Computed values

| compound | space group | case | method | calculated bandgap [eV] |
|---|---|---|---|---|
| GeSiO4 | Cmmm | -2% biaxial strain in the (001) plane | HSEsol | 5.51 |
| LuGaB2O6 | R-3 | - | HSE12s | 7.30 |
| RbGaH (rubidium gallium hydride) | R-3m, rhombohedral | on the lattice of KGaH | HSE06 hybrid DFT | 0.00 |
| MgTaCo2 intermetallic | P4/mmm, tetragonal | +1.6% biaxial strain in the (001) plane, other dimensions held | r2SCAN+rVV10 | 0.00 |
| Cs2ThBr6 | P-3m1 | - | LC-ωPBE | 10.56 |
| Pd4SnBi | F-43m | - | HISS | 0.00 |
| ordered NaIn0.5Al0.5Se2 | I-4, tetragonal | on the lattice of Ag2InAlSe4 | TASK | 3.91 |
| Co2PtNiAlSi | I212121 | - | optB88-vdW | 0.00 |